Crystal, Symmetry, System, Functional, Remark, Result
HgMnPI, P3m1, -, PET-OMat-S (machine-learned potential), without LO-TO splitting, highest-frequency Γ mode without LO–TO splitting 267 1/cm
HfSi2N4, Cc, -3.6% uniaxial strain along [100], DFT-PBE, -, V/N 11 Å³/atom
Ge3SiO8, R-3, -0.8% uniaxial strain along [1-100], MACE-MPA-0 (machine-learned potential), -, energy difference ΔE with respect to the unstrained lattice 0.683 meV per atom; uniaxial stress (tension positive) -3.167 GPa
RuGe, Pm-3m, -, PET-OMat-S (machine-learned potential), without LO-TO splitting, highest-frequency Γ mode without LO–TO splitting 157 1/cm
SbFeSe3, R3, -1.6% uniaxial strain along [11-20], SevenNet-0 (machine-learned potential), -, V/N 21 Å³/atom
CuAl, C2/m, -, DFT-r2SCAN, -, average DOS within approximately ±0.2 eV of the Fermi level 0.279 states/eV per atom; Fermi-surface average of v_F 10.16 10⁵ m/s
4H-Ag, P63/mmc, +4.5% shear strain between [1-100] and [0001], EAM (force field), -, energy difference ΔE with respect to the unstrained lattice 2.506 meV per atom; σ_shear 1.021 GPa
Pt2CoFe9, P2/m, -, DFT (LDA), -, net magnetic moment μ 2.2 μ_B/atom
WMoAl10, P312, at 16 GPa, DFT-PBE, -, unit-cell parameter a 4.735 angstrom; c 8.606 angstrom; calculated density 5.462 g/cm³; average nearest-neighbor distance 2.665 angstrom; shortest center-to-vertex distance in the W coordination polyhedron 2.670 angstrom; d_max from W to its first coordination shell 2.734 angstrom
BaSi2, P6/mmm, at 2 GPa, PW91+SOC, -, average DOS within approximately ±0.2 eV of the Fermi level 0.560 states/eV per atom
MoGeNi, I4mm, on the lattice of MoGeSi, LAK, -, average DOS within approximately ±0.2 eV of the Fermi level 1.049 states/eV per atom; Fermi-surface average of v_F 2.958 10⁵ m/s
BeAl, P-6m2, at 16 GPa, DFT (LDA), -, unit-cell parameter a 2.571 angstrom; c 3.779 angstrom; calculated density 2.763 g/cm³; average nearest-neighbor distance 2.403 angstrom; shortest center-to-vertex distance in the Be coordination polyhedron 2.403 angstrom; d_max from Be to its first coordination shell 2.571 angstrom
SnSeTe, P3m1, -, PBE+D3(BJ), -, enthalpy of formation -0.1 eV/atom
LiBiS2, P4/mmm, +1.5% biaxial strain in the (001) plane, CHGNet 0.3.0 (machine-learned potential), -, V/N 23 Å³/atom
Co3SeSn2O, R3m, -, DFT-PBEsol, -, V/N 15 Å³/atom
ZnCdS2, P3m1, -3.6% uniaxial strain along [1-100], Stillinger-Weber (force field), -, energy difference ΔE with respect to the unstrained lattice 9.676 meV per atom; uniaxial stress (tension positive) -3.686 GPa